crystal & space group & method & result \\
\hline
Ni$_{9}$Zn$_{2}$Ge & No. 123 & DFT (r2SCAN) & interband ε2 (0.5 eV) 68; interband ε2 (0.75 eV) 77; interband ε2 (1 eV) 69; interband ε2 (1.25 eV) 48; interband ε2 (1.5 eV) 35; interband ε2 (2 eV) 22 \\
Rh$_{2}$GeSb & No. 26 & DFT (r2SCAN) & interband ε2 (3 eV) 15; interband ε2 (5 eV) 12 \\
CeLu$_{3}$Ru$_{3}$ & No. 160 & DFT (r2SCAN) & interband ε2 (3 eV) 18; interband ε2 (5 eV) 8.7 \\
Li$_{4}$Pt & No. 87 & DFT (r2SCAN) & interband ε2 (0.5 eV) 12; interband ε2 (0.75 eV) 25; interband ε2 (1 eV) 50; interband ε2 (1.25 eV) 34; interband ε2 (1.5 eV) 21; interband ε2 (2 eV) 7.2 \\
ScRhAl & No. 189 & DFT (r2SCAN) & interband ε2 (0.5 eV) 96; interband ε2 (0.75 eV) 69; interband ε2 (1 eV) 38; interband ε2 (1.25 eV) 28; interband ε2 (1.5 eV) 21; interband ε2 (2 eV) 16 \\
Ag$_{5}$Ga$_{3}$ & No. 71 & DFT (r2SCAN) & interband ε2 (0.5 eV) 90; interband ε2 (0.75 eV) 68; interband ε2 (1 eV) 59; interband ε2 (1.25 eV) 33; interband ε2 (1.5 eV) 27; interband ε2 (2 eV) 17 \\
VCuGaAl & No. 47 & DFT (r2SCAN) & interband ε2 (3 eV) 13; interband ε2 (5 eV) 15 \\
Y$_{2}$MgRh$_{3}$Ge$_{4}$ & No. 115 & DFT (r2SCAN) & interband ε2 (3 eV) 9.5; interband ε2 (5 eV) 7.9 \\